First-principles data

Sr2ZnSn3 (space group P63/mmc)
functional: DFT (r2SCAN)
electrons per atom (filled shells, Zn 3d): 10
band centre from the Fermi level (filled shells, Zn 3d): -7.95 eV
electrons per atom (filled shells, Sn 5s): 1.6
band centre from the Fermi level (filled shells, Sn 5s): -7.84 eV
electrons per atom (filled shells, Sn 5p): 3.5
band centre from the Fermi level (filled shells, Sn 5p): -2.67 eV

C$_6$H$_{14}$Cl$_6$N$_2$Pt (space group R$\bar{3}$m)
functional: r²SCAN+rVV10
electrons per atom (filled shells, N 2p): 3.2
band centre from the valence band top (filled shells, N 2p): -7.63 eV
electrons per atom (filled shells, H 1s): 0.6
band centre from the valence band top (filled shells, H 1s): -5.77 eV
electrons per atom (filled shells, Pt 5d): 8.0
band centre from the valence band top (filled shells, Pt 5d): -3.26 eV

Mn12Zn4CN3 (space group P4/mmm)
functional: DFT (r2SCAN)
electrons per atom (filled shells, N 2p): 4.4
band centre from the Fermi level (filled shells, N 2p): -6.44 eV

SrCa$_2$YAu$_4$ (space group R$\bar{3}$m)
functional: DFT (r2SCAN)
electrons per atom (filled shells, Y 4d): 2.4
band centre from the Fermi level (filled shells, Y 4d): -2.45 eV
electrons per atom (filled shells, Au 5d): 9.8
band centre from the Fermi level (filled shells, Au 5d): -4.80 eV

Ag$_2$ZrF$_6$ (space group P4$_2$/mnm)
functional: DFT (r2SCAN)
electrons per atom (filled shells, Ag 4d): 10
band centre from the valence band top (filled shells, Ag 4d): -0.73 eV
electrons per atom (filled shells, Zr 4d): 1.5
band centre from the valence band top (filled shells, Zr 4d): -5.19 eV
electrons per atom (filled shells, F 2p): 5.6
band centre from the valence band top (filled shells, F 2p): -4.20 eV

C$_6$H$_8$N$_2$O (space group P2$_1$/c)
functional: r²SCAN+rVV10
electrons per atom (filled shells, C 2p): 2.6
band centre from the valence band top (filled shells, C 2p): -5.38 eV
electrons per atom (filled shells, H 1s): 0.6
band centre from the valence band top (filled shells, H 1s): -5.50 eV
electrons per atom (filled shells, O 2p): 4.7
band centre from the valence band top (filled shells, O 2p): -3.35 eV

SrB$_4$O$_7$ (strontium tetraborate) (space group Pmn2$_1$)
functional: DFT (r2SCAN)
electrons per atom (filled shells, B 2p): 1.1
band centre from the valence band top (filled shells, B 2p): -5.84 eV
electrons per atom (filled shells, O 2p): 4.9
band centre from the valence band top (filled shells, O 2p): -3.35 eV

MgBr2·6H2O (space group C2/m)
functional: r²SCAN+rVV10
electrons per atom (filled shells, O 2p): 5.1
band centre from the valence band top (filled shells, O 2p): -4.34 eV
electrons per atom (filled shells, H 1s): 0.4
band centre from the valence band top (filled shells, H 1s): -7.16 eV
electrons per atom (filled shells, Br 4p): 5.6
band centre from the valence band top (filled shells, Br 4p): -0.64 eV

La3ScSe6 (space group Cmc21)
functional: r²SCAN+rVV10
electrons per atom (filled shells, La 5d): 1.7
electrons per atom (filled shells, La 4f): 0.2
band centre from the valence band top (filled shells, La 4f): -0.96 eV
electrons per atom (filled shells, Sc 3d): 1.6
electrons per atom (filled shells, Se 4p): 4.7
band centre from the valence band top (filled shells, Se 4p): -1.55 eV

Ni$_2$CoS$_6$ (space group C2/m)
functional: r²SCAN+rVV10
electrons per atom (filled shells, Ni 3d): 8.4
band centre from the Fermi level (filled shells, Ni 3d): -3.01 eV
electrons per atom (filled shells, Co 3d): 7.6
band centre from the Fermi level (filled shells, Co 3d): -1.85 eV
electrons per atom (filled shells, S 3p): 4.4
band centre from the Fermi level (filled shells, S 3p): -3.59 eV

Mg$_2$PdAu$_4$ (space group I4/mmm)
functional: DFT (r2SCAN)
electrons per atom (filled shells, Pd 4d): 9.5
band centre from the Fermi level (filled shells, Pd 4d): -2.98 eV
electrons per atom (filled shells, Au 5d): 9.8
band centre from the Fermi level (filled shells, Au 5d): -4.81 eV

1T-TaSe2 (space group P-3m1)
functional: r²SCAN+rVV10
electrons per atom (filled shells, Ta 5d): 3.9
electrons per atom (filled shells, Se 4p): 4.3
band centre from the Fermi level (filled shells, Se 4p): -3.85 eV

Hf$_3$Zr$_3$GaBi$_2$ (space group P$\bar{6}$2m)
functional: DFT (r2SCAN)
electrons per atom (filled shells, Hf 5d): 3.1
band centre from the Fermi level (filled shells, Hf 5d): -1.74 eV
electrons per atom (filled shells, Zr 4d): 3.1
band centre from the Fermi level (filled shells, Zr 4d): -1.71 eV
electrons per atom (filled shells, Ga 4s): 1.1
band centre from the Fermi level (filled shells, Ga 4s): -6.97 eV

CeIn3 (space group Pm-3m)
functional: DFT (r2SCAN)
electrons per atom (filled shells, Ce 5d): 2.6
band centre from the Fermi level (filled shells, Ce 5d): -2.09 eV
electrons per atom (filled shells, Ce 4f): 1.1
band centre from the Fermi level (filled shells, Ce 4f): -0.20 eV
electrons per atom (filled shells, In 5s): 1.1
band centre from the Fermi level (filled shells, In 5s): -5.19 eV

SrMg$_3$Ag$_2$ (space group C2/m)
functional: DFT (r2SCAN)
electrons per atom (filled shells, Ag 4d): 9.9
band centre from the Fermi level (filled shells, Ag 4d): -5.25 eV

La5AgSn2 (space group I4/mmm)
functional: DFT (r2SCAN)
electrons per atom (filled shells, Sn 5s): 1.4
band centre from the Fermi level (filled shells, Sn 5s): -7.07 eV
electrons per atom (filled shells, Sn 5p): 2.9
band centre from the Fermi level (filled shells, Sn 5p): -1.73 eV

Ba$_5$GaSi$_2$ (space group I4/mcm)
functional: DFT (r2SCAN)
electrons per atom (filled shells, Si 3p): 4.0
band centre from the Fermi level (filled shells, Si 3p): -1.48 eV

Ba$_4$In$_2$Am$_2$O$_{11}$ (space group Amm2)
functional: DFT (r2SCAN)
electrons per atom (filled shells, Am 6d): 1.5
band centre from the valence band top (filled shells, Am 6d): -3.55 eV
electrons per atom (filled shells, Am 5f): 5.9
band centre from the valence band top (filled shells, Am 5f): -1.31 eV
electrons per atom (filled shells, O 2p): 5.0
band centre from the valence band top (filled shells, O 2p): -2.76 eV

BaPd2Bi (space group Pmmn)
functional: r²SCAN+rVV10
electrons per atom (filled shells, Ba 5p): 6.0
band centre from the Fermi level (filled shells, Ba 5p): -13.90 eV
electrons per atom (filled shells, Pd 4d): 9.5
band centre from the Fermi level (filled shells, Pd 4d): -2.78 eV
electrons per atom (filled shells, Bi 6s): 1.7
band centre from the Fermi level (filled shells, Bi 6s): -11.36 eV

Ce$_5$Fe$_2$B$_6$ (space group R$\bar{3}$m)
functional: DFT (r2SCAN)
electrons per atom (filled shells, B 2p): 2.4
band centre from the Fermi level (filled shells, B 2p): -4.53 eV

Sr2MgPt3As4 (space group P-4m2)
functional: DFT (r2SCAN)
electrons per atom (filled shells, Pt 5d): 9.0
band centre from the Fermi level (filled shells, Pt 5d): -3.65 eV
electrons per atom (filled shells, As 4s): 1.8
band centre from the Fermi level (filled shells, As 4s): -11.50 eV
electrons per atom (filled shells, As 4p): 4.0
band centre from the Fermi level (filled shells, As 4p): -3.87 eV

Mo$_3$B (space group Cmcm)
functional: DFT (r2SCAN)
electrons per atom (filled shells, Mo 4d): 5.1
band centre from the Fermi level (filled shells, Mo 4d): -2.85 eV
electrons per atom (filled shells, B 2p): 2.5
band centre from the Fermi level (filled shells, B 2p): -3.83 eV

Li$_2$PbMnF$_6$ (space group R3)
functional: r²SCAN+U
electrons per atom (filled shells, F 2p): 5.7
band centre from the valence band top (filled shells, F 2p): -3.53 eV

BaIrB (space group Cmce)
functional: DFT (r2SCAN)
electrons per atom (filled shells, Ba 5p): 6.0
band centre from the Fermi level (filled shells, Ba 5p): -13.91 eV
electrons per atom (filled shells, Ir 5d): 8.1
band centre from the Fermi level (filled shells, Ir 5d): -2.94 eV
electrons per atom (filled shells, B 2p): 2.6
band centre from the Fermi level (filled shells, B 2p): -3.31 eV

Ti$_3$VMo (space group C2/m)
functional: DFT (r2SCAN)
electrons per atom (filled shells, Ti 3d): 2.9
band centre from the Fermi level (filled shells, Ti 3d): -1.36 eV
electrons per atom (filled shells, V 3d): 3.9
band centre from the Fermi level (filled shells, V 3d): -1.41 eV
electrons per atom (filled shells, Mo 4d): 5.6
band centre from the Fermi level (filled shells, Mo 4d): -1.84 eV

RbCuCl3 (space group Pbcn)
functional: r²SCAN+U+rVV10
electrons per atom (filled shells, Rb 4p): 6.0
band centre from the valence band top (filled shells, Rb 4p): -8.89 eV
electrons per atom (filled shells, Cu 3d): 9.3
band centre from the valence band top (filled shells, Cu 3d): -3.34 eV
electrons per atom (filled shells, Cl 3p): 5.6
band centre from the valence band top (filled shells, Cl 3p): -1.80 eV

Zr$_3$GaAl$_3$ (space group C2/m)
functional: DFT (r2SCAN)
electrons per atom (filled shells, Zr 4d): 3.1
band centre from the Fermi level (filled shells, Zr 4d): -1.49 eV
electrons per atom (filled shells, Ga 4s): 1.0
band centre from the Fermi level (filled shells, Ga 4s): -7.27 eV
electrons per atom (filled shells, Ga 4p): 2.4
band centre from the Fermi level (filled shells, Ga 4p): -3.19 eV

Hf4GaSiC2 (space group P-6m2)
functional: DFT (r2SCAN)
electrons per atom (filled shells, Hf 5d): 2.9
electrons per atom (filled shells, Ga 4s): 1.2
band centre from the Fermi level (filled shells, Ga 4s): -6.02 eV
electrons per atom (filled shells, Ga 4p): 2.2
band centre from the Fermi level (filled shells, Ga 4p): -2.29 eV
electrons per atom (filled shells, Si 3p): 2.8

Cs4RbK3Cl8 (space group R-3m)
functional: r²SCAN+rVV10
electrons per atom (filled shells, Cl 3p): 5.8
band centre from the valence band top (filled shells, Cl 3p): -0.34 eV

AcZnPa$_2$N$_5$ (space group I4/mcm)
functional: DFT (r2SCAN)
electrons per atom (filled shells, Zn 3d): 9.9
band centre from the valence band top (filled shells, Zn 3d): -6.48 eV
electrons per atom (filled shells, Ac 6d): 1.3
band centre from the valence band top (filled shells, Ac 6d): -2.76 eV
electrons per atom (filled shells, Ac 5f): 0.4
band centre from the valence band top (filled shells, Ac 5f): -2.31 eV

KV$_2$Br$_6$ (space group C2/m)
functional: r²SCAN+U+rVV10
electrons per atom (filled shells, K 3p): 6.0
band centre from the Fermi level (filled shells, K 3p): -13.40 eV
electrons per atom (filled shells, V 3d): 3.5
band centre from the Fermi level (filled shells, V 3d): -1.76 eV
electrons per atom (filled shells, Br 4p): 5.5
band centre from the Fermi level (filled shells, Br 4p): -3.04 eV

TaNb$_{12}$Sb$_3$ (space group Pmmm)
functional: DFT (r2SCAN)
electrons per atom (filled shells, Sb 5p): 3.3
band centre from the Fermi level (filled shells, Sb 5p): -4.26 eV